compound & symmetry & system & method & average volume per atom [Å³ per atom] \\
\hline
MoW$_{5}$N$_{6}$ & Imm2 & - & PBEsol & 10.1 \\
ReMoS$_{2}$Se$_{2}$ & Cm & (100) plane strained biaxially by +1.6% & PBE+D3(BJ) & 18.5 \\